* BeHgSn2As4 in I-42m: PBEsol C44 41.25 GPa, Hill-averaged Poisson ratio 0.279, longitudinal sound speed in the polycrystalline material 4.072 km s⁻¹, transverse elastic wave velocity in the polycrystal 2.255 km s⁻¹, ΘD (elastic) 256.8 K